Simulation summary

Formula & Space group & System & Method & Remark & Fermi contact hyperfine constant for ¹⁹F [MHz] & Axial component b of the fluorine-19 hyperfine interaction (A∥ = a$_{iso}$ + 2b) [MHz] \\
\hline
4H-SiC & P63mc & F on C's site next to interstitial F, 4H polytype, charge +1, spin 1/2, on the quasi-cubic site of C, about C1 symmetry, nucleus: F with 2 Si at 1.76 to 1.82 Å, part of the defect, 1.82 Å from the atom with the most spin & PBEsol on HSE06 geometries & probably depends on the cell's size; in a test radical the isotropic part was over 25% off the all-electron value & 739 & 6.31 \\